DFT results

In3B5N8 [Pmm2] (at 1 GPa) was studied in rev-vdW-DF2, where its a equals 2.700 Å, its b equals 5.949 Å, its cell length c equals 11.01 Å, its density ρ equals 4.792 g/cc, its average distance from each atom to its closest neighbor equals 1.598 Å and its mean bond length between the In site and its 3 nearest neighbours equals 2.125 Å.
PdV2O6 [R3] was studied in PBE+U, where its total magnetic moment per atom equals 0.1 μB/atom.